compound & case & theory & remark & result \\
\hline
aqueous cleavage of the Ge-Ge bond of Ge(GeH3)(OH)2-GeH3 (a cluster model of germanium) by two HF & associative route in 1 M pre-associated etchant with 3 extra explicit solvent waters & ωB97M-V/SMD//B3LYP-D4 & this method missed its lab check & electronic energy of the pre-reaction complex with respect to the separated reactants -46.1 kJ/mol; E$_{el}$(TS1) − E$_{el}$(separated reactants) for Ge–F bond formation with 2 H transfers -1.9 kJ/mol; ΔE$_{elec}$ of the intermediate (adduct) vs. separated reactants -13.6 kJ/mol; electronic energy of the second transition state relative to the separated reactants (Ge-Ge breaks and 3 H transfers) 79.3 kJ/mol; electronic energy of the product complex relative to the isolated reactants -63.3 kJ/mol \\
OH⁻-induced Si–O bond scission in Si(OSiH$_{3}$)$_{2}$(CH$_{3}$)–OSiH$_{3}$ (low-k OSG cluster model) in aqueous solution & 3 additional explicit H₂O, etchant at 1 mol L⁻¹, associative reaction path & ωB97M-V/SMD//B3LYP-D4 & this method missed its lab check & electronic energy of the pre-reaction complex with respect to the separated reactants -30.9 kJ/mol; relative electronic energy of TS1 (Si–O bond forming, separated reactants = 0) -21.8 kJ/mol; ΔE$_{elec}$ of the intermediate (adduct) vs. separated reactants -63.2 kJ/mol; TS2 electronic energy (Si-O bond breaks, vs. free reactants) -50.0 kJ/mol; electronic energy of the product complex relative to the isolated reactants -73.7 kJ/mol \\
oxidative reaction of CH3C(O)OOH with the Si–Si linkage of the silicon model cluster SiF$_{3}$–SiH$_{3}$ in aqueous medium & microsolvated by 3 additional H2O, c(etchant) = 1 mol/L, oxidation in multiple steps & ωB97M-V/SMD//B3LYP-D4 & this method missed its lab check & electronic energy of the pre-reaction complex with respect to the separated reactants -31.7 kJ/mol; electronic energy of TS1 (Si–O bond formation and H transfer) relative to the separated reactants -17.0 kJ/mol; ΔE$_{elec}$ of the intermediate (adduct) vs. separated reactants -34.5 kJ/mol; electronic energy of the second transition state relative to the separated reactants (Si-O forms, Si-Si breaks, O-O breaks and H transfer) -5.1 kJ/mol; electronic energy of the product complex relative to the isolated reactants -592.6 kJ/mol \\
the aqueous cleavage of the Ga-O bond of [Ga(OH)3-OSi(OH)3]⁻ (a cluster model of a silicate of Ga) by acid hydrolysis with H3O⁺ & 3 further explicit waters, etchant at 1 mol/L, hydrolysis & ωB97M-V/SMD//B3LYP-D4 & this method missed its lab check; includes the metal's uptake of water; the metal may hold too few waters; forms with a further bridge, which can be much lower, were left out & electronic energy of the pre-reaction complex with respect to the separated reactants -105.4 kJ/mol; classical barrier height for Ga–O bond rupture relative to separated reactants -67.4 kJ/mol; electronic energy of the product complex relative to the isolated reactants -85.4 kJ/mol \\
Si–Si bond oxidation in Si(OH)F$_{2}$-SiH$_{3}$ (Si cluster model) by aqueous HO$_{2}$⁻ & microsolvated by 3 additional H2O, c(etchant) = 1 mol/L, oxidation in multiple steps & ωB97M-V/SMD//B3LYP-D4 & this method missed its lab check & electronic energy of the pre-reaction complex with respect to the separated reactants -89.8 kJ/mol; E$_{el}$(TS1) − E$_{el}$(separated reactants) for Si–O bond formation with 2 H transfers -44.6 kJ/mol; ΔE$_{elec}$ of the intermediate (adduct) vs. separated reactants -109.9 kJ/mol; electronic energy of the second transition state relative to the separated reactants (Si-O forms, Si-Si breaks, O-O breaks and H transfer) -72.4 kJ/mol; electronic energy of the product complex relative to the isolated reactants -669.4 kJ/mol \\
the aqueous cleavage of the Si-Br bond of Si(SiH3)3-Br (a cluster model of silicon after a halogen's etch) by OH⁻ & 3 further explicit waters, etchant at 1 mol/L, direct path with no adduct & ωB97M-V/SMD//B3LYP-D4 & this method missed its lab check & electronic energy of the pre-reaction complex with respect to the separated reactants -27.4 kJ/mol; electronic energy of the product complex relative to the isolated reactants -156.1 kJ/mol \\
aqueous cleavage of the Si-O bond of Si(OH)3-OC2H5 (a cluster model of deposited SiO2) by F⁻ & 3 additional explicit H₂O, etchant at 1 mol L⁻¹, associative reaction path & ωB97M-V/SMD//B3LYP-D4 & this method missed its lab check & electronic energy of the pre-reaction complex with respect to the separated reactants -62.8 kJ/mol; relative electronic energy of TS1 (Si–F bond forming, separated reactants = 0) -41.5 kJ/mol; ΔE$_{elec}$ of the intermediate (adduct) vs. separated reactants -59.3 kJ/mol; electronic energy of the second transition state (Si–O bond breaking with 2 hydrogen transfers) with respect to the isolated reactants -3.9 kJ/mol; electronic energy of the product complex relative to the isolated reactants -49.1 kJ/mol \\
aqueous cleavage of the Si-Si bond of Si(OSiH3)(SiH3)2-SiH3 (a cluster model of silicon under its native oxide) by HF & 3 additional explicit H₂O, etchant at 1 mol L⁻¹, associative reaction path & ωB97M-V/SMD//B3LYP-D4 & this method missed its lab check & electronic energy of the pre-reaction complex with respect to the separated reactants -23.7 kJ/mol; E$_{el}$(TS1) − E$_{el}$(separated reactants) for Si–F bond formation with 2 H transfers 6.0 kJ/mol; ΔE$_{elec}$ of the intermediate (adduct) vs. separated reactants -3.5 kJ/mol; electronic energy of the second transition state relative to the separated reactants (Si-Si breaks and 2 H transfers) 45.5 kJ/mol; electronic energy of the product complex relative to the isolated reactants -124.5 kJ/mol \\
wet-etch step in which HF in water breaks the Si-O bond of the SiO$_{2}$ cluster model Si(OSiH$_{3}$)F$_{2}$-OSiH$_{3}$ & no further explicit waters, etchant at 1 mol/L, associative path & ωB97M-V/SMD//B3LYP-D4 & this method missed its lab check & electronic energy of the pre-reaction complex with respect to the separated reactants -11.1 kJ/mol; electronic energy of TS1 (Si–F bond formation and H transfer) relative to the separated reactants 68.9 kJ/mol; ΔE$_{elec}$ of the intermediate (adduct) vs. separated reactants -27.0 kJ/mol; TS2 electronic energy (Si-O bond breaks, vs. free reactants) -22.8 kJ/mol; electronic energy of the product complex relative to the isolated reactants -33.8 kJ/mol \\
aqueous Si(OSiH$_{3}$)$_{3}$-NHSiH$_{3}$ + HF reaction (Si–N cleavage, silicon oxynitride cluster model) & 3 additional explicit H₂O, etchant at 1 mol L⁻¹, associative reaction path & ωB97M-V/SMD//B3LYP-D4 & this method missed its lab check & electronic energy of the pre-reaction complex with respect to the separated reactants -28.5 kJ/mol; electronic energy of TS1 (Si–F bond formation and H transfer) relative to the separated reactants -12.0 kJ/mol; electronic energy of INT1 (adduct) relative to the isolated reactants -30.9 kJ/mol; E$_{el}$(TS2, H transfer) − E$_{el}$(separated reactants) -21.6 kJ/mol; ΔE$_{el}$(separated reactants → adduct IM2) -71.4 kJ/mol; electronic energy of the silicon–nitrogen bond cleavage transition state (TS3) referenced to the infinitely separated reactants -49.1 kJ/mol \\
hydrolytic scission by liquid water of the silicon–nitrogen bond in SiH$_{3}$-NHSiH$_{3}$ (a cluster representing hydrogen-rich nitride or polysilazane) & +3 explicit H2O, pure H2O, associative & ωB97M-V/SMD//B3LYP-D4 & this method missed its lab check & electronic energy of the pre-reaction complex with respect to the separated reactants -20.8 kJ/mol; E$_{el}$(TS1) − E$_{el}$(separated reactants) for Si–O bond formation with 4 H transfers 60.8 kJ/mol; electronic energy of INT1 (adduct) relative to the isolated reactants -33.1 kJ/mol; electronic energy of TS2 (Si–O bond formation) relative to separated reactants 34.8 kJ/mol; ΔE$_{el}$(separated reactants → adduct IM2) 10.6 kJ/mol; electronic energy of the product complex relative to the isolated reactants -45.7 kJ/mol \\
HF-aided aqueous reaction of water with the SiO$_{2}$ model cluster Si(OH)$_{2}$F-OSi(OH)$_{3}$ that breaks the Si–O bond & 3 additional explicit H₂O, etchant at 1 mol L⁻¹, associative reaction path & ωB97M-V/SMD//B3LYP-D4 & this method missed its lab check & electronic energy of the pre-reaction complex with respect to the separated reactants -66.4 kJ/mol; relative electronic energy of TS1 (Si–O bond forming, separated reactants = 0) -40.0 kJ/mol; ΔE$_{elec}$ of the intermediate (adduct) vs. separated reactants -43.3 kJ/mol; electronic energy of the second transition state (Si–O bond breaking with 3 hydrogen transfers) with respect to the isolated reactants 12.2 kJ/mol; electronic energy of the product complex relative to the isolated reactants -44.0 kJ/mol \\
attack by HF$_{2}$⁻(aq) on the SiON model cluster SiF$_{3}$-OSi(NH$_{2}$)$_{3}$ with rupture of the Si–O bond & 3 additional explicit H₂O, etchant at 1 mol L⁻¹, associative reaction path & ωB97M-V/SMD//B3LYP-D4 & this method missed its lab check & electronic energy of the pre-reaction complex with respect to the separated reactants -48.3 kJ/mol; electronic energy of INT1 (adduct) relative to the isolated reactants -105.7 kJ/mol; electronic energy of TS2 (Si–F bond formation) relative to separated reactants -74.9 kJ/mol; ΔE$_{el}$(separated reactants → adduct IM2) -118.3 kJ/mol; ΔE(TS3) vs. separated reactants (3 H transfers) -90.6 kJ/mol; electronic energy ΔE of the third reaction intermediate (adduct) measured from the separated reactants -130.4 kJ/mol \\
wet-etch step in which HCl in water breaks the W-O bond of the WO$_{3}$ cluster model WO$_{2}$(OH)-OWO$_{2}$OH & 3 extra explicit H2O, [preassociated etchant] = 1 M, via initial coordination of the entering group to the metal & ωB97M-V/SMD//B3LYP-D4 & this method missed its lab check; includes the metal's uptake of water; the metal may hold too few waters; forms with a further bridge, which can be much lower, were left out & electronic energy of the pre-reaction complex with respect to the separated reactants -99.8 kJ/mol; relative electronic energy of TS1 (W–Cl bond forming, separated reactants = 0) -87.0 kJ/mol; E$_{el}$(INT1, bond intact, new non-water group on the metal) − E$_{el}$(separated reactants) -109.2 kJ/mol; E$_{el}$(TS2, H transfer) − E$_{el}$(separated reactants) -65.9 kJ/mol; ΔE$_{el}$ of INT2 vs. separated reactants (scissile bond intact, new non-aqua ligand on the metal) -86.3 kJ/mol; electronic energy of the product complex relative to the isolated reactants -41.2 kJ/mol \\
the aqueous cleavage of the B-O bond of [B(OH)2F-OSiH3]⁻ (a cluster model of borosilicate glass) by acid hydrolysis with H3O⁺ & 3 further explicit waters, etchant at 1 mol/L, dissociative path & ωB97M-V/SMD//B3LYP-D4 & this method missed its lab check & electronic energy of the pre-reaction complex with respect to the separated reactants -76.8 kJ/mol; electronic energy of the first transition state relative to the separated reactants (B-O breaks) -41.7 kJ/mol; electronic energy of the intermediate relative to the separated reactants (with the bond broken and nothing in its place) -60.3 kJ/mol; electronic energy of TS2 (B–O bond formation) relative to separated reactants -43.4 kJ/mol; electronic energy of the product complex relative to the isolated reactants -62.2 kJ/mol \\
cleavage of the Si–O bond by aqueous F⁻ in the Si(OH)$_{2}$F-OSi(OH)$_{3}$ cluster model of SiO$_{2}$ & 3 additional explicit H₂O, etchant at 1 mol L⁻¹, associative reaction path & ωB97M-V/SMD//B3LYP-D4 & this method missed its lab check & electronic energy of the pre-reaction complex with respect to the separated reactants -91.3 kJ/mol; relative electronic energy of TS1 (Si–F bond forming, separated reactants = 0) -77.8 kJ/mol; ΔE$_{elec}$ of the intermediate (adduct) vs. separated reactants -103.1 kJ/mol; TS2 electronic energy (Si-O bond breaks, vs. free reactants) -31.7 kJ/mol; electronic energy of the product complex relative to the isolated reactants -94.9 kJ/mol \\
the aqueous cleavage of the Ti-N bond of Ti(OH)3-NH2 (a cluster model of the oxidised surface of a nitride of Ti) by HCl & 3 further explicit waters, etchant at 1 mol/L, its parts already together, a path on which the metal first binds the new group & ωB97M-V/SMD//B3LYP-D4 & this method missed its lab check; includes the metal's uptake of water; the metal may hold too few waters & electronic energy of the pre-reaction complex with respect to the separated reactants -116.1 kJ/mol; relative electronic energy of TS1 (Ti–Cl bond forming, separated reactants = 0) 15.2 kJ/mol; E$_{el}$(INT1, bond intact, new non-water group on the metal) − E$_{el}$(separated reactants) -18.1 kJ/mol; electronic energy of TS2 (2 H transfers) relative to the separated reactants 12.5 kJ/mol; ΔE$_{el}$ of INT2 vs. separated reactants (scissile bond intact, new non-aqua ligand on the metal) -109.7 kJ/mol; electronic energy of the titanium–nitrogen bond cleavage transition state (TS3) referenced to the infinitely separated reactants -71.9 kJ/mol \\
Ge–Cl bond cleavage in Ge(OH)$_{3}$-Cl by HF in aqueous solution & 3 additional explicit H₂O, etchant at 1 mol L⁻¹, associative reaction path & ωB97M-V/SMD//B3LYP-D4 & this method missed its lab check & electronic energy of the pre-reaction complex with respect to the separated reactants -35.3 kJ/mol; electronic energy of TS1 (Ge–F bond formation and H transfer) relative to the separated reactants -27.6 kJ/mol; electronic energy of INT1 (adduct) relative to the isolated reactants -62.1 kJ/mol; E$_{el}$(TS2, H transfer) − E$_{el}$(separated reactants) -48.3 kJ/mol; ΔE$_{el}$(separated reactants → adduct IM2) -55.8 kJ/mol; electronic energy of the third transition state (Ge–Cl bond breaking with hydrogen transfer) with respect to the isolated reactants -32.8 kJ/mol \\
aqueous cleavage of the Si-N bond of Si(SiH3)2(NH2)-NHSiH3 (a cluster model of silicon-rich nitride) by acid hydrolysis with H3O⁺ & 3 additional explicit H₂O, etchant at 1 mol L⁻¹, associative reaction path & ωB97M-V/SMD//B3LYP-D4 & this method missed its lab check & electronic energy of the pre-reaction complex with respect to the separated reactants -76.5 kJ/mol; electronic energy of TS1 (Si–O bond formation and H transfer) relative to the separated reactants -57.7 kJ/mol; electronic energy of INT1 (adduct) relative to the isolated reactants -67.3 kJ/mol; electronic energy of TS2 (2 H transfers) relative to the separated reactants -48.8 kJ/mol; ΔE$_{el}$(separated reactants → adduct IM2) -110.5 kJ/mol; electronic energy of the product complex relative to the isolated reactants -91.3 kJ/mol \\
aqueous cleavage of the Sn-O bond of Sn(CH3)(OH)2-OSn(OH)2CH3 (a cluster model of a tin-oxo resist) by water (helped by NH3) & hydrolytic pathway, 1 M etchant, 3 added explicit waters & ωB97M-V/SMD//B3LYP-D4 & this method missed its lab check; includes the metal's uptake of water; the metal may hold too few waters; forms with a further bridge, which can be much lower, were left out & electronic energy of the pre-reaction complex with respect to the separated reactants -103.7 kJ/mol; electronic energy of the product complex relative to the isolated reactants -88.1 kJ/mol \\
the aqueous oxidation of the Si-Si bond of SiH2(OH)-Si(SiH3)(GeH3)2 (a cluster model of SiGe) by HO2⁻ & 3 further explicit waters, etchant at 1 mol/L, multistep oxidation & ωB97M-V/SMD//B3LYP-D4 & this method missed its lab check & electronic energy of the pre-reaction complex with respect to the separated reactants -74.0 kJ/mol; relative electronic energy of TS1 (Si–O bond forming, separated reactants = 0) -47.9 kJ/mol; ΔE$_{elec}$ of the intermediate (adduct) vs. separated reactants -77.9 kJ/mol; electronic energy of the second transition state relative to the separated reactants (Si-O forms, Si-Si breaks, O-O breaks and H transfer) -47.5 kJ/mol; electronic energy of the product complex relative to the isolated reactants -574.5 kJ/mol \\
Si–Si scission by HF(aq) at SiH(OH)-Si in a Si(100) cluster model (edge site, H-terminated Si10 cage) & 3 additional explicit H₂O, etchant at 1 mol L⁻¹, associative reaction path & ωB97M-V/SMD//B3LYP-D4 & this method missed its lab check & electronic energy of the pre-reaction complex with respect to the separated reactants -38.0 kJ/mol; E$_{el}$(TS1) − E$_{el}$(separated reactants) for Si–F bond formation with 2 H transfers -6.0 kJ/mol; electronic energy of INT1 (adduct) relative to the isolated reactants -10.0 kJ/mol; electronic energy change from the separated reactants to the second transition state, in which the Si–Si bond is cleaved 8.8 kJ/mol; relative electronic energy of the second intermediate (bond cleaved, new group at the center, separated reactants set to zero) 1.8 kJ/mol; ΔE(TS3) vs. separated reactants (2 H transfers) 21.2 kJ/mol \\
the aqueous cleavage of the Si-Si bond of SiH2(SiH3)-SiH3 (a cluster model of silicon) by water (helped by NH3) & 3 further explicit waters, etchant at 1 mol/L, associative path & ωB97M-V/SMD//B3LYP-D4 & this method missed its lab check & electronic energy of the pre-reaction complex with respect to the separated reactants -23.3 kJ/mol; relative electronic energy of TS1 (Si–O bond forming, separated reactants = 0) 15.1 kJ/mol; electronic energy of INT1 (adduct) relative to the isolated reactants 9.5 kJ/mol; electronic energy change from the separated reactants to the second transition state, in which the Si–Si bond is cleaved 23.9 kJ/mol; relative electronic energy of the second intermediate (bond cleaved, new group at the center, separated reactants set to zero) 21.4 kJ/mol; electronic energy of TS3 (H transfer) relative to the separated reactants 30.1 kJ/mol \\
the aqueous cleavage of the Si-N bond of Si(NH2)2F-NHSiH3 (a cluster model of silicon nitride) by H3PO4 & 4 further explicit waters, etchant at 1 mol/L, associative path & ωB97M-V/SMD//B3LYP-D4 & this method missed its lab check & electronic energy of the pre-reaction complex with respect to the separated reactants -60.0 kJ/mol; relative electronic energy of TS1 (Si–O bond forming, separated reactants = 0) -59.2 kJ/mol; electronic energy of INT1 (adduct) relative to the isolated reactants -115.8 kJ/mol; electronic energy of TS2 (2 H transfers) relative to the separated reactants -84.4 kJ/mol; ΔE$_{el}$(separated reactants → adduct IM2) -141.9 kJ/mol; electronic energy change from the separated reactants to the third transition state, in which a new Si–O bond is formed -120.3 kJ/mol \\
Si-O hydrolysis of Si(NH$_{2}$)(OH)$_{2}$-OSiH$_{3}$ (SiON cluster model) by H2O(l) & +3 explicit H2O, pure H2O, associative & ωB97M-V/SMD//B3LYP-D4 & this method missed its lab check & electronic energy of the pre-reaction complex with respect to the separated reactants -46.9 kJ/mol; E$_{el}$(TS1) − E$_{el}$(separated reactants) for Si–O bond formation with 2 H transfers 7.9 kJ/mol; ΔE$_{elec}$ of the intermediate (adduct) vs. separated reactants -77.2 kJ/mol; TS2 electronic energy (Si-O bond breaks, vs. free reactants) 1.3 kJ/mol; electronic energy of the product complex relative to the isolated reactants -56.7 kJ/mol \\
the aqueous cleavage of the Si-O bond of Si(OH)2F-OSiH3 (a cluster model of SiO2) by acid hydrolysis with H3O⁺ & 4 further explicit waters, etchant at 1 mol/L, associative path & ωB97M-V/SMD//B3LYP-D4 & this method missed its lab check; probably too high, as the hydronium must stay beside the bond & electronic energy of the pre-reaction complex with respect to the separated reactants -45.1 kJ/mol; relative electronic energy of TS1 (Si–O bond forming, separated reactants = 0) -16.4 kJ/mol; electronic energy of INT1 (adduct) relative to the isolated reactants -30.0 kJ/mol; E$_{el}$(TS2, H transfer) − E$_{el}$(separated reactants) -2.5 kJ/mol; ΔE$_{el}$(separated reactants → adduct IM2) -2.1 kJ/mol; electronic energy of TS3 (H transfer) relative to the separated reactants -4.9 kJ/mol \\
aqueous cleavage of the Si-H bond of Si-H at a corner of a ten-atom cage cut from silicon and capped with H, as on a (111) face (a cluster model of silicon) by OH⁻ & 3 additional explicit H₂O, etchant at 1 mol L⁻¹, associative reaction path & ωB97M-V/SMD//B3LYP-D4 & this method missed its lab check & electronic energy of the pre-reaction complex with respect to the separated reactants -24.3 kJ/mol; relative electronic energy of TS1 (Si–O bond forming, separated reactants = 0) -8.1 kJ/mol; ΔE$_{elec}$ of the intermediate (adduct) vs. separated reactants -44.4 kJ/mol; electronic energy of the second transition state relative to the separated reactants (Si-H breaks and 2 H transfers) 41.8 kJ/mol; electronic energy of the product complex relative to the isolated reactants -90.4 kJ/mol \\
F⁻-induced Ge–O bond scission of GeH$_{3}$-OH in water & 3 additional explicit H₂O, etchant at 1 mol L⁻¹, associative reaction path & ωB97M-V/SMD//B3LYP-D4 & this method missed its lab check & electronic energy of the pre-reaction complex with respect to the separated reactants -32.5 kJ/mol; ΔE$_{elec}$ of the intermediate (adduct) vs. separated reactants -20.5 kJ/mol; electronic energy of the product complex relative to the isolated reactants -20.4 kJ/mol \\
the aqueous cleavage of the Si-O bond of Si(OH)3-OSiH3 (a cluster model of SiO2) by water (helped by H2PO4⁻) & 3 further explicit waters, etchant at 1 mol/L, associative path & ωB97M-V/SMD//B3LYP-D4 & this method missed its lab check & electronic energy of the pre-reaction complex with respect to the separated reactants -53.4 kJ/mol; relative electronic energy of TS1 (Si–O bond forming, separated reactants = 0) -19.5 kJ/mol; electronic energy of INT1 (adduct) relative to the isolated reactants -22.0 kJ/mol; E$_{el}$(TS2, H transfer) − E$_{el}$(separated reactants) -9.9 kJ/mol; ΔE$_{el}$(separated reactants → adduct IM2) -17.6 kJ/mol; electronic energy of the third transition state (Si–O bond breaking with hydrogen transfer) with respect to the isolated reactants 9.7 kJ/mol \\
germanium Ge-Ge bond oxidation (aqueous, oxidizer H$_{2}$O$_{2}$, cluster model GeHF$_{2}$-GeH$_{3}$) & microsolvated by 3 additional H2O, c(etchant) = 1 mol/L, oxidation in multiple steps & ωB97M-V/SMD//B3LYP-D4 & this method missed its lab check & electronic energy of the pre-reaction complex with respect to the separated reactants -31.0 kJ/mol; E$_{el}$(TS1) − E$_{el}$(separated reactants) for Ge–O bond formation with 2 H transfers 9.8 kJ/mol; ΔE$_{elec}$ of the intermediate (adduct) vs. separated reactants -8.5 kJ/mol; electronic energy of the second transition state relative to the separated reactants (Ge-O forms, Ge-Ge breaks, O-O breaks and H transfer) 59.4 kJ/mol; electronic energy of the product complex relative to the isolated reactants -419.1 kJ/mol \\
aqueous cleavage of the Ti-N bond of Ti(OH)3-NHTi(OH)3 (a cluster model of the oxidised surface of a nitride of Ti) by oxalic acid & 3 additional explicit H₂O, etchant at 1 mol L⁻¹, path starting with binding of the new group at the metal center & ωB97M-V/SMD//B3LYP-D4 & this method missed its lab check; includes the metal's uptake of water; the metal may hold too few waters; forms with a further bridge, which can be much lower, were left out & electronic energy of the pre-reaction complex with respect to the separated reactants -62.5 kJ/mol; electronic energy of TS1 (Ti–O bond formation and H transfer) relative to the separated reactants -67.6 kJ/mol; E$_{el}$(INT1, bond intact, new non-water group on the metal) − E$_{el}$(separated reactants) -105.7 kJ/mol; electronic energy of TS2 (Ti–O bond formation) relative to separated reactants -89.2 kJ/mol; ΔE$_{el}$ of INT2 vs. separated reactants (scissile bond intact, new non-aqua ligand on the metal) -168.9 kJ/mol; electronic energy of the product complex relative to the isolated reactants -205.5 kJ/mol \\
OH⁻-mediated Si–N bond breaking in the Si(OH)$_{3}$-NHSiF$_{3}$ cluster model of silicon nitride in water & 3 additional explicit H₂O, etchant at 1 mol L⁻¹, associative reaction path & ωB97M-V/SMD//B3LYP-D4 & this method missed its lab check & electronic energy of the pre-reaction complex with respect to the separated reactants -99.2 kJ/mol; electronic energy of TS1 (Si–O bond formation and H transfer) relative to the separated reactants -42.9 kJ/mol; electronic energy of INT1 (adduct) relative to the isolated reactants -82.5 kJ/mol; E$_{el}$(TS2, H transfer) − E$_{el}$(separated reactants) -27.7 kJ/mol; ΔE$_{el}$(separated reactants → adduct IM2) -28.3 kJ/mol; electronic energy of the silicon–nitrogen bond cleavage transition state (TS3) referenced to the infinitely separated reactants -25.1 kJ/mol \\